SnGe2SiO8 (space group C2/m) (+1% biaxial strain in the (001) plane, other dimensions held) was studied in MS2, where its hole mass (harmonic mean over directions) equals 1.433 m_e.